Simulation summary

transition-state theory with Eckart tunneling on r2SCAN-D4//ωB97X-D3(BJ) run on formation of CuH(CH₃O)(acac) from Cu(acac) and CH₃OH via gas-phase oxidative addition, acac: acetylacetonate (remark: the same calculation in ωB97M-V missed its lab check on rates; may be far slower at low pressure) finished: log₁₀ of the rate coefficient in cm³ molecule⁻¹ s⁻¹ at 100 °C in the high-pressure limit = -18.5, log₁₀ of the rate coefficient in cm³ molecule⁻¹ s⁻¹ at 200 °C in the high-pressure limit = -17.7, log₁₀ of the rate coefficient in cm³ molecule⁻¹ s⁻¹ at 300 °C in the high-pressure limit = -17.2, log₁₀ of the rate coefficient in cm³ molecule⁻¹ s⁻¹ at 400 °C in the high-pressure limit = -16.8
transition-state theory with Eckart tunneling on r2SCAN-D4//ωB97X-D3(BJ) run on oxygen atom transfer between IrH(PF₃)₃ and N₂O to give IrH(O)(PF₃)₃ and N₂ in the gas phase (remark: the same calculation in ωB97M-V missed its lab check on rates; needs a change of spin, so may be far slower; strong spin-orbit coupling is left out; a far lower saddle may exist) finished: singlet-channel log₁₀[k∞(100 °C)/(cm³ molecule⁻¹ s⁻¹)] = -32.5, singlet-channel log₁₀[k∞(200 °C)/(cm³ molecule⁻¹ s⁻¹)] = -28.6, singlet-channel log₁₀[k∞(300 °C)/(cm³ molecule⁻¹ s⁻¹)] = -25.9, singlet-channel log₁₀[k∞(400 °C)/(cm³ molecule⁻¹ s⁻¹)] = -24.1